formula & symmetry & system & functional & result & experiment \\
\hline
Ni10CuPd & #187 & - & TM & net spin moment 0.58 μ_B/atom & - \\
Ge2BiSb3Te8 & #6 & - & r2SCAN+rVV10 & lattice parameter a 7.393 Å; b-axis length 4.267 Å; unit-cell parameter c 14.24 Å; density ρ 6.530 g/cm³; mean nearest-neighbour distance 2.958 Å; interaxial angle β in the conventional cell 99.97 ° & - \\
Cs3NaPd2H4 & Amm2 & - & vdW-DF3-opt1 & CBM effective mass 0.31 m_e & - \\
full-Heusler Co2MnGa & - & - & WC & density of states within about 0.2 eV of the Fermi energy 0.551 states/eV per atom; avg. Fermi velocity v_F 1.913 10⁵ m/s; spin polarization ratio near the Fermi energy 76.88 %; largest on-site spin moment 2.597 μ_B & ordered moment 3 μB (L21, for Mn) \\
TaW2C2 & #166 & - & MACE-MPA-0 (machine-learned potential) & K_0 341 GPa & - \\
Y2Ni5Si2 & #123 & - & vdW-DF-cx & E_form -0.61 eV/atom & - \\
Gd3Co2Zn & P4/mmm & on the lattice of Lu3Co2Zn & HSE06 & net spin moment 3.89 μ_B/atom & - \\
Cu2In & #139 & - & MS-B86bl & density of states within about 0.2 eV of the Fermi energy 0.223 states/eV per atom; avg. Fermi velocity v_F 12.11 10⁵ m/s & - \\
Sn6H16O4P2 & #2 & (100) biaxial strain, ε_∥ = +1.5%, ε_⊥ = 0 & HSE06+D3 & CBM effective mass 0.60 m_e & - \\
TiNi2Zn & P4/mmm & - & HSEsol & θ_D from elastic constants 359.9 K & - \\
CuAgAl2Te4 & P1 & +3% biaxial strain in the (001) plane & HSE06 & volume per atom 30.5 Å³ per atom & - \\
CdHgZn2Te4 & #6 & (001) in-plane biaxial strain of -2.4% & PET-OMat-S (machine-learned potential) & energy relative to the unstrained structure 7.996 meV per atom; mean in-plane stress σ_∥ (positive = tensile) -1.635 GPa & - \\